Simulation summary

Calculations on Te(tBu)2 adsorbed on bare Cu(111) (coverage 0.67 per nm², intact) with rev-vdW-DF2 yield a shortest adsorbate–surface Te–Cu distance of 2.65 Å.